First-principles data

With r²SCAN, we obtain for interstitial oxygen close to the interface of o-HfO2(100) with amorphous SiO2 (1.3 Å into the amorphous SiO2 from interface 1, bonded to 1 O + 1 Si at charge 0, bonded to 1 Hf + 1 Si at charge -2) (remark: one site in one model; a metastable level in HSE06; the same calculation in HSE06 missed its lab check) a defect charge transition energy (0/-1) above the valence band edge of orthorhombic HfO2 of 1.73 eV and a defect charge transition energy (-1/-2) above the valence band edge of orthorhombic HfO2 of 0.81 eV.